DFT results

Q: What does rVV10 give for Ga₆Te₄SeS (Cm)?
A: The average electron effective mass is 0.18 m_e.

Q: What does PET-OMAD-S (machine-learned potential) give for MoHfTi₂C₄ (C2/m) (remark: without LO-TO splitting)?
A: The top zone-centre optical mode is 708 1/cm.